Computed values

MACE-MPA-0 (machine-learned potential) predicts that SiGe (Imm2) has an elastic Debye temperature of 311.2 K.